{"formula": "C24H18Cu2I2N4O3", "sg": "C2", "xc": "r2SCAN+rVV10", "E_form [eV per atom]": -0.1}
{"formula": "Sr2LaPtO6", "sg": "P21/c", "xc": "r2SCAN meta-GGA", "Pt local moment [μ_B]": 0.35}
{"formula": "Ti3Ni intermetallic", "sg": "Pm-3n", "xc": "r2SCAN meta-GGA", "R at λ = 450 nm [%]": 48, "R at λ = 550 nm [%]": 65, "R at λ = 633 nm [%]": 67, "R at λ = 650 nm [%]": 66}
{"formula": "YCu2AlGe", "sg": "I4mm", "xc": "r2SCAN meta-GGA", "Vzz(Al) [×10²¹ V/m²]": 0.52, "asymmetry parameter η of the Al EFG tensor": 0.00, "magnitude of e²qQ/h at the Al site [MHz]": 1.84, "highest nuclear quadrupole resonance frequency of aluminum [MHz]": 0.551, "Vzz(Ge) [×10²¹ V/m²]": 3.83, "asymmetry parameter η of the Ge EFG tensor": 0.00}
{"formula": "NiRhIr2", "sg": "I-4m2", "xc": "r2SCAN meta-GGA", "calculated band gap Eg [eV]": 0.0}
{"formula": "holmium iridium boride HoIr3B2", "sg": "P6/mmm", "case": "193Ir Mössbauer resonance", "xc": "r2SCAN meta-GGA", "Ir isomer shift δ (vs. Ir metal) [mm/s]": 0.03}
{"formula": "C30H26N4S4", "sg": "P-1", "xc": "r2SCAN+rVV10", "C 2p orbital occupancy per atom": 2.8, "VBM-referenced center of mass of the occupied C 2p partial DOS [eV]": -5.25, "H 1s orbital occupancy per atom": 0.7, "VBM-referenced center of mass of the occupied H 1s partial DOS [eV]": -6.19, "N 2p orbital occupancy per atom": 3.6, "VBM-referenced center of mass of the occupied N 2p partial DOS [eV]": -3.99}
{"formula": "lanthanum gold tin silicide La2Au2SnSi", "sg": "P3m1", "xc": "r2SCAN meta-GGA", "imaginary part of the interband dielectric function at 3 eV": 11, "imaginary part of the interband dielectric function at 5 eV": 10}
{"formula": "barium silver arsenide Ba3Ag2As4", "sg": "C2/m", "xc": "r2SCAN+rVV10", "imaginary part of the interband dielectric function at 0.5 eV": 36, "imaginary part of the interband dielectric function at 0.75 eV": 20, "imaginary part of the interband dielectric function at 1 eV": 14, "imaginary part of the interband dielectric function at 1.25 eV": 8.2, "imaginary part of the interband dielectric function at 1.5 eV": 7.3, "imaginary part of the interband dielectric function at 2 eV": 8.9}
{"formula": "bismuth gold tin telluride BiAuSnTe3", "sg": "P2_1/m", "xc": "r2SCAN+rVV10", "energy offset between the first and second valence bands [eV]": 0.18}
{"formula": "BaAg2U2S7", "sg": "I4/mmm", "xc": "HSE06 hybrid DFT", "calculated band gap Eg [eV]": 0.4}
{"formula": "Cs2SiF6", "sg": "Fm-3m", "xc": "r2SCAN meta-GGA", "Vzz(Cs) [×10²¹ V/m²]": 0.00, "Vzz(Si) [×10²¹ V/m²]": 0.00, "Vzz(F) [×10²¹ V/m²]": 11.1, "asymmetry parameter η of the F EFG tensor": 0.00}